{"formula": "CuPt-ordered InP₀.₅As₀.₅", "sg": "R3m", "case": "Cd_In (next to 1 As and 3 P), 1 of 14 replaced", "xc": "GGA-PBEsol", "theoretical gap between the highest occupied and lowest unoccupied levels [eV]": 0.000}